First-principles data

ordered Ta0.5Nb0.5Bi (space group Pc) by GGA-PBE -> energy of mixing from NbBi and TaBi in the I41md structure -2.607 meV/atom